Computed values

At the BLYP level, thorium molybdenum boride (ThMoB4) [Cmmm] shows a D(E) averaged from about 0.4 eV below to about 0.4 eV above E_F of 0.354 states/eV per atom.
According to revPBE, NbWV2O8 [P2/m] (+2% uniaxial strain along [100], other dimensions held) has a D(E) averaged from about 0.4 eV below to about 0.4 eV above E_F of 0.474 states/eV per atom, a spin polarisation of the electronic states near the Fermi level of 74.83 % and a maximum atom-resolved spin moment of 1.694 Bohr magnetons.
According to DFT (r2SCAN), cobalt nickel silicide (CoNi3Si8) [Cmmm] has a D(E) averaged from about 0.4 eV below to about 0.4 eV above E_F of 0.163 states/eV per atom.
At the PW91 level, tantalum vanadium nitride (TaVN2) [P-6] (remark: doubtful) shows a D(E) averaged from about 0.4 eV below to about 0.4 eV above E_F of 0.254 states/eV per atom.
According to DFT (LDA), cobalt germanide (Co7Ge4) [P-6m2] has a D(E) averaged from about 0.4 eV below to about 0.4 eV above E_F of 1.136 states/eV per atom, a spin polarisation of the electronic states near the Fermi level of -17.97 % and a maximum atom-resolved spin moment of 0.673 Bohr magnetons.
According to DFT-PBEsol, klockmannite copper(II) selenide [P63/mmc] (biaxially strained by +1.5% in the (0001) plane) has a D(E) averaged from about 0.4 eV below to about 0.4 eV above E_F of 0.368 states/eV per atom.
At the DFT-PBEsol level, TiNiSi4 [P2/c] shows a D(E) averaged from about 0.4 eV below to about 0.4 eV above E_F of 0.348 states/eV per atom.
At the DFT (LDA) level, Ca3P2As4Cl4 [P3m1] (on the lattice of Pb3P2As4Cl4) (remark: doubtful) shows a D(E) averaged from about 0.4 eV below to about 0.4 eV above E_F of 0.392 states/eV per atom.
According to DFT-PBEsol, Sb2WSe6 [Aea2] has a D(E) averaged from about 0.4 eV below to about 0.4 eV above E_F of 0.265 states/eV per atom.
According to DFT-PBEsol, Ru2PtAg intermetallic [P3m1] (biaxially strained by -1.5% in the (0001) plane) has a D(E) averaged from about 0.4 eV below to about 0.4 eV above E_F of 0.668 states/eV per atom and an average in-plane normal stress (+ tensile, − compressive) of -8.800 GPa.
At the DFT (r2SCAN) level, Nb8N5 [Cmmm] shows a D(E) averaged from about 0.4 eV below to about 0.4 eV above E_F of 0.505 states/eV per atom.
At the DFT (LDA) level, tungsten tin sulfide (WSn4S10) [P-3m1] shows a D(E) averaged from about 0.4 eV below to about 0.4 eV above E_F of 0.185 states/eV per atom.
At the DFT-PBEsol level, Si3C [P3m1] (under an applied pressure of 4.5 GPa) shows a D(E) averaged from about 0.4 eV below to about 0.4 eV above E_F of 0.275 states/eV per atom.
At the DFT-PBE level, tungsten titanium oxide (WTi3O8) [P2/m] (+2.25% [010]/[001] shear strain) (remark: doubtful) shows a D(E) averaged from about 0.4 eV below to about 0.4 eV above E_F of 0.396 states/eV per atom.
According to DFT (r2SCAN), Ta2Si4C5 [R-3m] has a D(E) averaged from about 0.4 eV below to about 0.4 eV above E_F of 0.167 states/eV per atom.
At the DFT-PBEsol level, Li2Pt7Pd7 intermetallic [C2] (biaxially strained by +1.5% in the (001) plane) shows a D(E) averaged from about 0.4 eV below to about 0.4 eV above E_F of 1.044 states/eV per atom, an energy relative to the unstrained structure of 7.024 meV/atom and an average in-plane normal stress (+ tensile, − compressive) of 5.199 GPa.